Computed values

r2SCAN gives the (010) surface of Mg2Pb2Se3Te in P1 (8.3 Å film) an E_surf of 0.32 J/m^2. GAM predicts that the (10-10) face of GaAl2C in P6_3/mmc (slab thickness = 10.6 Å) (remark: doubtful: it includes the strain energy of another functional's geometry) has an E_surf of 1.87 J/m^2. PET-OMat-S (machine-learned potential) predicts that the (1 0 0) face of LaNiCuSi2 in P4/nmm (slab thickness = 4.1 Å) has an E_surf of 1.23 J/m^2. PBEsol predicts that the (1 1 0) face of orthorhombic NiGe (slab thickness = 4.3 Å) has an E_surf of 1.58 J/m^2.